formula  space group  functional  bulk modulus K [GPa]
ZnGaPS  R3m  r2SCAN meta-GGA  82